formula, space group, system, theory, remark, result
GeS2Sn, #26, -, r2SCAN+rVV10, -, Sn-projected mean phonon frequency 92 1/cm; Ge-projected mean phonon frequency 133 1/cm; S-projected mean phonon frequency 214 1/cm
Mn3O8Zn2, #186, at a temperature of 600 K, r2SCAN+U, -, κL 6.4 W/(m K); monoisotopic lattice thermal conductivity 6.4 W/(m K); phonon thermal conductivity for a grain size of 100 nm 4.6 W/(m K); phonon thermal diffusivity Dph 1.7 mm²/s; heat capacity at constant volume (Cv) 3.71 MJ/(m³ K); heat-capacity-weighted anharmonic linewidth-to-frequency ratio in percent 2.3
Ca2CrVO6, P21/c, -, r2SCAN+U and HSE06, -, ion-clamped dielectric constant 6.11; vibrational part of the static dielectric constant 34.6; optical refractive index 2.47; optical anisotropy Δn 0.031; sub-bandgap reflectance 0.180; electronic polarizability 16.0 Å³ per formula unit
BaLaN7Si4, #186, at a temperature of 300 K, DFT-r2SCAN, -, "κL,a 3.2 W/(m K); κL,b 3.2 W/(m K); LTC along the c-axis 4.2 W/(m K)"
Mn2TaS6, C2/m, -, r2SCAN+rVV10, -, phonon free energy at 50 K 42 meV per atom; phonon free energy at 100 K 39 meV per atom; phonon free energy at 200 K 25 meV per atom; phonon free energy at 298 K 1 meV per atom; phonon free energy at 600 K -114 meV per atom; phonon free energy at 1000 K -324 meV per atom
SrLaAgSe3, Cmcm, -, r2SCAN+rVV10, has imaginary modes; without LO-TO splitting, maximum zone-center phonon frequency (no LO-TO splitting) 178 1/cm
CaO7V5, #14, -, r2SCAN+U, -, spontaneous electric polarisation (Ps) 0.0 μC/cm²
GaHf2Sb3, #115, -, DFT-r2SCAN, -, ħω_p 4.1 eV; Fermi velocity vF (rms) 0.66 ×10⁶ m/s; total DOS at the Fermi level (both spins) 0.33 per eV per atom; total e–ph coupling constant 0.43; transport electron-phonon coupling constant 0.43; λtr-weighted median phonon energy 13 meV
MnSO3, R-3, -, r2SCAN+U, -, ΔEf -1.69 eV/atom
PtSbSe, #198, -, PBEsol+SOC, -, ħω_p 3.3 eV; Fermi velocity vF (rms) 0.44 ×10⁶ m/s; total DOS at the Fermi level (both spins) 0.45 per eV per atom; total e–ph coupling constant 0.49; transport electron-phonon coupling constant 0.47; λtr-weighted median phonon energy 10 meV
Fe3O3Se2Sr2, #55, at a temperature of 600 K, DFT-r2SCAN, -, phonon frequency below which 50% of the heat is carried for a grain size of 100 nm 65 1/cm; phonon frequency below which 90% of the heat is carried for a grain size of 100 nm 235 1/cm
AsPRu, #31, -, DFT-r2SCAN, signs depend on the cell's orientation, r33 Pockels coefficient 2.30 pm/V; r13 Pockels coefficient 1.92 pm/V; r23 Pockels coefficient 0.94 pm/V; r51 Pockels coefficient 0.77 pm/V; r42 Pockels coefficient 0.27 pm/V
Cl5CsSn2, #140, n-type conduction, HSE06+SOC, -, "Seebeck coefficient (1e+18 cm⁻³ doping, 600 K) -634 μV K⁻¹; Seebeck coefficient (1e+19 cm⁻³ doping, 600 K) -437 μV K⁻¹; Seebeck coefficient (1e+20 cm⁻³ doping, 600 K) -252 μV K⁻¹; Seebeck coefficient (1e+21 cm⁻³ doping, 600 K) -123 μV K⁻¹"
Ru4Ti5Zn, #123, -, DFT-r2SCAN, -, a-axis plasma energy 3.0 eV; c-axis plasma frequency 1.9 eV
rock-salt scandium phosphide, #225, n-type conduction, r2SCAN+SOC, "The undoped crystal's own electrons and holes change the coefficient by 10 μV/K or more up to 10²¹ per cm³ at 300 K, up to 10²¹ at 600 K and up to 10²¹ at 900 K, and the second set's often at heavier doping and lower temperature too. Those values hang on the overlap, and on giving electrons and holes the same relaxation time. r2SCAN can close a real gap. HSE06 gives these bands no gap", maximum power factor divided by relaxation time at 300 K 0.73 ×10¹⁰ W/(m K² s); maximum power factor divided by relaxation time at 600 K 2.9 ×10¹⁰ W/(m K² s); maximum power factor divided by relaxation time at 900 K 6.2 ×10¹⁰ W/(m K² s)
BaF7FeMn, #15, -, r2SCAN+U and HSE06, -, ion-clamped dielectric constant 2.50; optical refractive index 1.58; optical anisotropy Δn 0.025; sub-bandgap reflectance 0.051; electronic polarizability 10.8 Å³ per formula unit; highest polar longitudinal optical phonon frequency 562 1/cm
Y3NbO7, P-1, -, DFT-r2SCAN, without LO-TO splitting, maximum zone-center phonon frequency (no LO-TO splitting) 867 1/cm
Ca2N2Pt, #139, at a temperature of 600 K, DFT-r2SCAN, -, median free path ℓ of the phonons that carry heat 26 nm; median group velocity of heat-carrying phonons 2.5 km/s; median lifetime of heat-carrying phonons 9.7 ps
Ag3C6CdN6Rb, #149, -, DFT-r2SCAN, -, low-frequency dielectric constant 4.8
HgLiO4P, #113, -, DFT-r2SCAN, -, E_hull 0.0 meV per atom; E_coh per atom 4.34 eV/atom; crystallographic density Dx 5.86 g cm⁻³; E_form (SOC) -1.936 eV/atom
silver lanthanum molybdate (LaAgMo2O8), #82, -, DFT-r2SCAN, signs depend on the cell's orientation, piezoelectric coefficient d14 -4.4 pC/N; piezoelectric coefficient d15 -9.6 pC/N; piezoelectric coefficient d31 -2.7 pC/N; piezoelectric coefficient d36 6.7 pC/N
claudetite II (arsenic trioxide), #14, -, r2SCAN+rVV10, -, phonon free energy at 50 K 65 meV per atom; phonon free energy at 100 K 62 meV per atom; phonon free energy at 200 K 49 meV per atom; phonon free energy at 298 K 28 meV per atom; phonon free energy at 600 K -70 meV per atom; phonon free energy at 1000 K -256 meV per atom
KLa2NbO6, #12, -, DFT-r2SCAN, -, average on-site IFC (K) 51 N/m; average on-site IFC (La) 196 N/m; average on-site IFC (Nb) 609 N/m; average on-site IFC (O) 171 N/m
manganese(III) sulfate (Mn2(SO4)3), #148, -, r2SCAN+U, -, largest phonon frequency in the Brillouin zone 1281 1/cm; mean phonon frequency 508 1/cm; ΘD from the first moment of the phonon DOS 975 K; largest phonon DOS gap 217 1/cm; ZPE 94.5 meV per atom; heat capacity per unit mass at constant volume and 298 K 0.680 J/(g K)